Computed values

Q: What does r²SCAN+rVV10 with HSE06 band edges give for cubic LaRh$_{2}$(110) on top of SiC(110) (F$\bar{4}$3m) (remark: this method failed a lab check: a barrier's change between two metals on one substrate)?
A: The n-type barrier height is 0.82 eV and the p-type barrier height is 1.40 eV.

Task: estimate the r²SCAN+rVV10 result for the Ru(10$\bar{1}$0)/MoTe$_{2}$ monolayer contact.
Answer: unrelaxed W$_{sep}$ 1.819 J m⁻², vertical distance between the monolayer and the surface 2.243 Å, contact work function 4.831 eV and E$_{vac}$(with sheet) − E$_{vac}$(without sheet) -0.457 eV

Task: estimate the r²SCAN+rVV10 with HSE06 band edges result for R3m InSe(0001) on R-3m TlBiTe2(0001).
Answer: conduction band discontinuity ΔE$_{c}$ (positive if higher in InSe) -0.44 eV

Task: estimate the r²SCAN result for a crystalline MoTaN$_{2}$ gate on Al$_{2}$O$_{3}$, interfacial oxygen 2 nm⁻² (remark: a learned potential made the glass; this method failed its lab check).
Answer: eWF 4.045 eV

Q: What does r²SCAN+rVV10 give for tetragonal Pt$_{2}$Si(100) on top of rhombohedral CaSnF$_{6}$(01$\bar{1}$2) (remark: this method failed a lab check: work of separation)?
A: The work of separation W$_{sep}$ is 0.38 J m⁻².

Task: estimate the r²SCAN+rVV10 with HSE06 band edges result for cubic HfW$_{2}$(100) on top of kesterite-type Cu$_{2}$ZnSnS$_{4}$(100) (remark: this method failed a lab check: a barrier's change between two metals on one substrate).
Answer: n-type barrier height 0.35 eV and p-type barrier height 0.98 eV

Task: estimate the r²SCAN result for a largely disordered Ca$_{3}$Cr gate on ZrO$_{2}$, interfacial oxygen 7 nm⁻² (remark: a learned potential made the glass; this method failed its lab check).
Answer: eWF 3.326 eV

Task: estimate the r²SCAN+rVV10 result for cubic SiGe(110) on top of orthorhombic CdP$_{2}$(100).
Answer: work of separation W$_{sep}$ 1.30 J m⁻², shortest interatomic distance across the interface 2.33 Å and interface dipole barrier 1.09 eV

Q: What does r²SCAN give for AlGaN$_{2}$(0001) contacted by Sn$_{4}$As$_{3}$?
A: The interfacial energy per unit area (γ$_{int}$) is 1.13 J m⁻².

Q: What does r²SCAN+rVV10 with HSE06 band edges give for the monoclinic Ta$_{2}$O$_{5}$(110)/cubic BaO(100) heterojunction?
A: The valence band discontinuity ΔE$_{v}$ (positive if higher in Ta$_{2}$O$_{5}$) is -0.92 eV and the conduction band discontinuity ΔE$_{c}$ (positive if higher in Ta$_{2}$O$_{5}$) is 0.54 eV.

Task: estimate the r²SCAN+rVV10 result for cubic TaN(100) on top of wurtzite-stannite Cu$_{2}$HgSiS$_{4}$(010) (remark: this method failed a lab check: work of separation).
Answer: work of separation W$_{sep}$ 1.34 J m⁻²

Q: What does r²SCAN with HSE06 band edges give for YB2 on InGaAs2(001) (remark: this method failed its lab check)?
A: The n-type barrier height is -0.29 eV and the p-type barrier height is 0.81 eV.